First-principles data

Crystal & System & Method & Remark & Stable charge state at the VBM of Al0.25Ga0.75N [e] & Lowest-energy charge state with the Fermi level at the Al0.25Ga0.75N CBM [e] \\
\hline
H interstitial near the Al2O3/Al0.25Ga0.75N(0001) interface & 1.4 Å into the amorphous Al2O3 from interface 1, the Ga face, (0001), of Al0.25Ga0.75N against Al2O3, bonded to 1 H at charge +1, bonded to 1 Al + 1 Ga at charge -1 & HSE06 & one site in one model; shallow levels aren't counted; the defect moves or rebonds away from this site; its depth differs with its charge & 1 & -1 \\